Computed values

## a-InGaZnO (In:Ga:Zn = 1:4:1), Ga atom (bonded to 4 O; 2.35 Å from the defect) at an O vacancy (charge +2; the missing O was bonded to 2 Ga and 1 Zn; nearest metals Zn at 2.0 Å, Ga at 2.4 Å, Ga at 3.0 Å, Zn at 3.5 Å and In at 3.6 Å)
HSE06 on r2SCAN geometries results
remark: such values missed their lab check; a learned potential made the glass
⁷¹Ga quadrupole coupling constant (C_Q): 35.4 MHz

## amorphous Ga-Zn oxide (Ga:Zn = 5:1), Ga atom (bonded to 4 O and 1 H; to 4 O without the defect; 1.79 Å from the defect) at an O vacancy holding one H (charge -1; as H on metal; the missing O was bonded to 2 Ga and 1 Zn; nearest metals Ga at 1.6 Å, Ga at 1.6 Å, Zn at 2.3 Å, Ga at 2.9 Å and Ga at 3.1 Å)
DFT-r2SCAN results
remark: such values missed their lab check; a learned potential made the glass; metals trap two of the electrons
⁷¹Ga quadrupole coupling constant (C_Q): -17.5 MHz
quadrupolar asymmetry: 0.75

## amorphous oxide of Ga and Zn in the atomic ratio 2:1, Ga atom (bonded to 4 O; 3.96 Å from the defect) at an O vacancy with one H 3.4 Å away (charge +1; as H on metal; the missing O was bonded to 2 Ga and 1 Zn; the metals nearest to the vacant site are Ga at 1.7 Å, Ga at 2.0 Å, Zn at 2.1 Å, Ga at 3.3 Å and Zn at 3.4 Å)
HSE06 on r2SCAN geometries results
remark: such values missed their lab check; a learned potential made the glass
⁷¹Ga quadrupole coupling constant (C_Q): 17.9 MHz

## amorphous In-Ga oxide (In:Ga = 1:5), Ga atom (bonded to 4 O at 1.82 to 1.93 Å), defect-free, quenched sample 7
LAK on r2SCAN geometries results
remark: such values missed their lab check; a learned potential made the glass; the sign means little, as η is near 1
⁷¹Ga quadrupole coupling constant (C_Q): 22.0 MHz